Computed values

crystal & system & theory & remark & reacting H···Si separation at the transition state [Å] & reacting O···Si separation at the transition state [Å] & reacting Al···O separation at the transition state [Å] & reacting Al···H separation at the transition state [Å] \\
\hline
non-crystalline SiO$_{2}$ with 4.1 surface OH groups per square nanometer & reaction AlHMe2 → AlC2H6* + H* (AlHMe2 = hydridodimethylaluminium) at a full inhibitor layer of (dimethylamino)trimethylsilane (bound by SiMe3(NMe2) + H* → SiC3H9* + C2H7N; 2.8 per nm²), less one molecule per cell,, slab cell with a surface area of 1.45 nm² & r²SCAN+rVV10 & one patch of a glass that a learned potential made; the slab has a lower form & 1.48 & 2.46 & 3.54 & 3.39 \\